Simulation summary

We ran r²SCAN+rVV10 on Sb_{S} (next to 2 Cr) in LaCrS3 (Pnma) (1 out of 24) (remark: doubtful: the moment doesn't fit the electron count, so bands are partly filled on this k-mesh) and found that its calculated energy of the lowest unoccupied state relative to the highest occupied state is 0.000 eV. We ran SCAN+rVV10 on the (100) surface of YCo2Si2 (I4/mmm) (5.7 Å film) and found that its work function φ is 4.24 eV. We ran r²SCAN+rVV10 on Ni_{Cu} (site 2 of 4) in zeta-Cu10Sn3 (P6_3/m) (1 out of 20) (remark: doubtful) and found that its average DOS within approximately ±0.4 eV of the Fermi level is 0.248 states/eV per atom. We ran HSE06 hybrid DFT on Nb substituting for Zr in HfZrAl4 (F-43m) (1 in 4) and found that its substitutional energy is 0.82 eV.